{"compound": "BaLaCd2Zn2", "space_group": "P-3m1", "method": "r²SCAN", "density [g/cm³]": 6.226, "mean distance to the nearest neighbour [Å]": 3.049, "lattice constant a [Å]": 4.911, "lattice constant c [Å]": 8.067, "mean distance from the Cd site to its 3 nearest neighbours [Å]": 2.837}
{"compound": "sodium metaborate", "space_group": "No. 9", "method": "mBJ", "theoretical band gap [eV]": 8.3}